First-principles data

r²SCAN-D4//ωB97X-D3(BJ) run on F-atom loss on electron ionization of gaseous CoF2(NH2) (products: CoF(NH2)⁺ + F + 2 e⁻) (remark: not checked against measurements; a ground state's spin is unsure) finished: thermodynamic energy threshold E_thr at 0 K = 12.94 eV